Within LAK on r2SCAN geometries, an In atom (neighbours O at 2.07, 2.11, 2.11, 2.18 and 2.27 Å; nearest metal Zn at 3.28 Å; 3.51 Å from the defect) at an O vacancy holding one H (charge 0; as H on metal; the missing O was bonded to 1 In and 3 Zn; nearest metals Zn at 1.8 Å, Zn at 1.9 Å, In at 2.1 Å, Zn at 2.3 Å and Zn at 3.4 Å) in amorphous InGaZnO₄ with a low mass density of 4.75 g cm⁻³ (remark: a learned potential made the glass; this form is never the stable one in HSE06) is found to have a s-projected atomic spin population (PAW sphere) of 0.001 electrons, a l = 1 projected spin population in the atom's PAW augmentation sphere of 0.000 electrons and a d-projected spin population within the atomic PAW sphere of 0.000 electrons.